| crystal | symmetry | case | theory | change in the relaxation volume on pairing [Å³] | largest displacement of a host atom [Å] | Bader charge of Cu [e] | shortest Cu-Mo distance [Å] | displacement of Cu off the lattice site [Å] | Bader charge of O [e] |
|---|---|---|---|---|---|---|---|---|---|
| Mo | Im-3m, #229 | Cu_Mo-O_i pair, 108-site supercell, 1.96 Å apart, sharing no host neighbours, O beside 5 Mo | r²SCAN | -2.1 | 0.27 | -0.22 | 2.55 | 0.51 | -1.25 |